Simulation summary

| compound | symmetry | theory | remark | enthalpy of mixing ΔH_mix from the P4/mmm end members Sr₄IrAu and Sr₄CoAu [meV/atom] |
|---|---|---|---|---|
| Sr8CoIrAu2 | I4/mmm | DFT-LDA | doubtful: it includes the strain energy of another functional's geometry | 0.393 |